{"compound": "InGaScAlO6", "space_group": "R3", "method": "GGA-PBEsol", "energy of mixing from InGaAl2O6 and InGaSc2O6 in the R3 structure [meV/atom]": 20.60}